DFT results

Compound, Space group, Functional, Average interlayer distance d [Å]
NbZr2Se6, #12, r2SCAN+D3(BJ), 6.333
ZrTaSnSe6, Cm, r2SCAN+D3(BJ), 6.152
ZnLiCl3, #12, HSE06+D3, 10.04
VMo3Se7Te, #8, r2SCAN+D3(BJ), 6.432
Hf2SnS4Se2, Cm, HSE06+D3, 6.213
In3Ga3STe5, Cm, r2SCAN+D3(BJ), 7.559
TaHfS2Se2, #10, r2SCAN+D3(BJ), 6.096
Sn3TaS2Se6, #10, r2SCAN+D3(BJ), 6.122
Bi5SbS4Te5, #8, r2SCAN+D3(BJ), 10.08
InGaSe2, C2/m, HSE06+D3, 8.417
TaNaOCl4, #12, HSE06+D3, 6.168
ZrHf4S5Se5, #8, HSE06+D3, 6.189
Sn5S8Se2, C2/m, r2SCAN+D3(BJ), 6.029
LuSbI6, C2, HSE06+D3, 7.173
SnTiZr2Te8, #10, r2SCAN+D3(BJ), 6.617
BiIn3Sb2Te9, Cm, r2SCAN+D3(BJ), 10.26
ScClI2, #12, r2SCAN+D3(BJ), 6.842
Ta5S8, #12, r2SCAN+D3(BJ), 12.42
Zr2HfSTe5, #8, r2SCAN+D3(BJ), 6.719
Bi2STeI2, #6, HSE06+D3, 6.977
Pt3VS4Se4, #6, HSE06+D3, 5.467
ordered W0.5Mo0.5O3, #6, r2SCAN+rVV10, 6.874
ZrHfSe2Te2, #6, r2SCAN+D3(BJ), 6.538
Mo2TiS6, #8, r2SCAN+D3(BJ), 6.029
Ga4In2Te5Se, #8, r2SCAN+D3(BJ), 7.593
ordered SnS0.4Se1.6, #12, HSE06+D3, 6.321
Sn3Nb2S6Se4, #8, r2SCAN+D3(BJ), 5.932
CdCaI4, #12, HSE06+D3, 7.133
PtS2Cl2, C2/m, HSE06+D3, 6.838
NbW4S10, Cm, r2SCAN+D3(BJ), 6.076
Hf3S2Se3Te, #8, HSE06+D3, 6.435
PdTiZr2Te8, #6, r2SCAN+rVV10, 6.613